Calculated properties

The (100) surface plane of Ag4 Cu3 (C2/m) (slab thickness = 9.4 Å) was studied in r²SCAN+SOC, where its calculated bandgap energy equals 0.00 eV.
MgCd2SeTe2 (P3m1) was studied in HSE06, where its calculated largest gap near EF equals 1.404 eV and its calculated E_gap (HOMO-LUMO) equals 1.404 eV.
Within SOGGA, Pd1 Pt5 W2 (C222) is found to have a cell volume per atom of 14.8 Å³ per atom.
The (010) surface of Sc2In2GaN5 (Immm) (4.6 Å film) was studied in optB88-vdW (remark: doubtful: it includes the strain energy of another functional's geometry), where its surface energy equals 1.00 J/m².
Within LDA, a neutral sulfur monovacancy (site 4 of 4) in Mo1 Nb1 S8 Zr2 (Imm2) (cell size N_atoms = 24) is found to have a mean density of states in a window of roughly ±0.4 eV centred on EF of 0.431 states/eV per atom.
Zn substituting for Al (5-fold site) in Ti2CoCu3Al2 (Pm) (1 in 8) was studied in rev-vdW-DF2 (remark: doubtful: it includes the strain energy of another functional's geometry), where its substitutional energy equals 0.55 eV.
Neutral antisite aluminum on the titanium sublattice in Al3 Ir2 Ni1 Ti3 (P-62m) (cell size N_atoms = 27) was studied in HSE06 (remark: doubtful: the average over energy may be far from the value at the Fermi level itself, and can even change the other way), where its mean density of states in a window of roughly ±0.4 eV centred on EF equals 0.262 states/eV per atom.
Substitutional silicon on the aluminum site in Al1 Mg1 Ru4 Sc2 (P4/mmm) (1 of 4 replaced) was studied in r²SCAN, where its substitutional energy equals -0.45 eV.